Calculated properties

Q: What does LDA give for a 2D slab of ordered W0.5Mo0.5SSe [Cm] (1L)?
A: The average electron effective mass is 0.43 mₑ.

Task: estimate the SCAN result for GeSi3O8 [C2].
Answer: average electron effective mass 0.57 mₑ

Q: What does r2SCAN+rVV10 give for W2S3Se [Cm] (remark: doubtful)?
A: The average electron effective mass is 0.50 mₑ.

Task: estimate the PBEsol result for ordered Hf0.5Ti0.5O2 [I4_1md].
Answer: average electron effective mass 1.23 mₑ

Q: What does PBEsol+D3 give for a sheet of LiO4I [I41/a] (5 layers)?
A: The average electron effective mass is 0.57 mₑ.

Task: estimate the PBE result for Cu3In2AlO6 [C2/m].
Answer: average electron effective mass 0.50 mₑ

Q: What does rev-vdW-DF2 give for a sheet of PtSnMoSe6 [R3] (2 layers) (remark: doubtful: the cells may differ in a second way, such as a distortion that only some of them made, so their differences needn't come from the stated change)?
A: The average electron effective mass is 0.86 mₑ.

Task: estimate the GFN1-xTB (tight binding) result for a 2D slab of ordered MoS1.5Te0.25Se0.25.
Answer: average electron effective mass 0.60 mₑ

Task: estimate the PBEsol result for CaY2Te3Se [Pm].
Answer: average electron effective mass 0.34 mₑ

Task: estimate the PBEsol result for Al6AsP5 [Cm] (remark: doubtful).
Answer: average electron effective mass 0.31 mₑ

Q: What does r²SCAN give for ordered LiBa0.5Sr0.5B3S6 [P1]?
A: The average electron effective mass is 1.61 mₑ.

Q: What does PBE+U give for TiGe2O6 [C2]?
A: The average electron effective mass is 1.19 mₑ.

Task: estimate the PBEsol result for ordered AlAs0.75P0.25 [P-43m].
Answer: average electron effective mass 0.30 mₑ

Q: What does LDA give for a 2D slab of Sb2S3 [R-3m] (2-layer)?
A: The average electron effective mass is 0.14 mₑ.

Q: What does RPBE give for AlB2P3 [I-4m2] (remark: doubtful)?
A: The average electron effective mass is 0.36 mₑ.

Task: estimate the r2SCAN+D3(BJ) result for BiSbSe2Te [R3m].
Answer: average electron effective mass 0.15 mₑ

Task: estimate the PBE result for YSc2AlN4 [Pmm2] (remark: doubtful).
Answer: average electron effective mass 0.21 mₑ

Q: What does PBEsol give for ScAlO3 [R3c] (remark: doubtful)?
A: The average electron effective mass is 2.73 mₑ.

Q: What does PBE give for ordered Cd0.25Zn0.75S0.5Se0.5 [P3m1]?
A: The average electron effective mass is 0.11 mₑ.

Q: What does LDA give for a 2D slab of ordered MoSSe0.5Te0.5 [Cm] (1L) (remark: doubtful)?
A: The average electron effective mass is 0.99 mₑ.

Task: estimate the r²SCAN result for ordered Na2Si0.5Ge0.5O3 [Cm].
Answer: average electron effective mass 0.46 mₑ

Task: estimate the PBEsol result for HfSnS4 [Imma].
Answer: average electron effective mass 0.26 mₑ

Task: estimate the rev-vdW-DF2 result for a 2D slab of α-PtO2 [P-3m1] (2-layer).
Answer: average electron effective mass 1.10 mₑ

Q: What does PBE give for clinopyroxene MgGeO3?
A: The average electron effective mass is 0.35 mₑ.